Hf2CoPd9 (P4/mmm) by PET-OMat-S (machine-learned potential) (remark: without LO-TO splitting) => highest zone-center phonon 199 cm-1
VCo2Al (P4/mmm) by PBEsol => formation energy -0.39 eV/atom
NbAu6Ag (C2/m), -2.4% uniaxial strain along [001] by PBEsol => density of states within about 0.2 eV of the Fermi level 0.457 states/eV per atom, energy relative to the unstrained cell 2.133 meV/atom, uniaxial stress, positive in tension -1.669 GPa
LiH2OCl (Pmma) by LDA => shear modulus (Hill average) 18.61 GPa, Young's modulus (Hill average) 48.05 GPa, Poisson's ratio (Hill average) 0.291, longitudinal speed of sound in a polycrystal 5.647 km/s, transverse speed of sound in a polycrystal 3.067 km/s
Sb2S3 (R-3c) by r²SCAN => theoretical band gap 1.18 eV [experimental value: Sb2S3 (Pnma): band gap 1.78 eV (direct)]
Mn2Rh3Sb (P-3m1), +1.5% biaxial strain in the (0001) plane by r²SCAN => density of states within about 0.2 eV of the Fermi level 0.284 states/eV per atom, spin polarisation near the Fermi level 79.08 %, largest spin moment on one atom 4.043 μB, energy relative to the unstrained cell 7.017 meV/atom, mean in-plane stress, positive in tension 4.967 GPa
CrRh4RuAl2 (P4/mmm) by PBEsol => volume 13.3 Å³/atom
Cd3Zn5Te8 (R3m) by PBEsol+D3 => hole mass (harmonic mean over directions) 0.249 m_e